DFT results

Within PBEsol on HSE06 geometries, W on Si's site in 4H-SiC in P63mc (4H polytype, charge 0, spin 1, on the quasi-cubic site of Si, about C3v symmetry, nucleus: W with 4 C at 2.02 to 2.07 Å, part of the defect and with the most spin) is found to have a net unpaired spin inside the atomic Voronoi polyhedron of 1.228 electrons.
Within DD-PBE0 on HSE06 geometries, molybdenum at a substitutional site in diamond cubic silicon (charge 0, spin 1, about Td symmetry, nucleus: Mo with 4 Si at 2.44 to 2.45 Å, part of the defect and with the most spin) is found to have a net unpaired spin inside the atomic Voronoi polyhedron of 1.695 electrons.
A hafnium vacancy in monoclinic hafnium oxide (charge -1, spin 1/2, about C1 symmetry, nucleus: Hf with 7 O at 1.91 to 2.73 Å, 2.73 Å from the atom with the most spin) was studied in PBEsol on HSE06 geometries (remark: the state is in doubt), where its net unpaired spin inside the atomic Voronoi polyhedron equals -0.004 electrons.
Within DD-PBE0 on HSE06 geometries, an oxygen vacancy adjacent to an oxygen vacancy in quartz (silica) in P3221 (charge +1, spin 1/2, about C1 symmetry, nucleus: Si with 4 O at 1.61 to 1.62 Å, 3.07 Å from the atom with the most spin) (remark: this charge is never the stable one) is found to have a net unpaired spin inside the atomic Voronoi polyhedron of 0.006 electrons.
As on Si's site in beta-Si3N4 in P63/m (charge 0, spin 1/2, about Cs symmetry, nucleus: Si with 4 N at 1.68 to 1.73 Å, 3.02 Å from the atom with the most spin, mean of 2 alike) was studied in r²SCAN on HSE06 geometries (remark: this charge is never the stable one), where its net unpaired spin inside the atomic Voronoi polyhedron equals 0.022 electrons.